Calculated properties

Cs2FeSe2O6 (R-3m)
functional: OFR2
magnetic moment: 0.36 μB/atom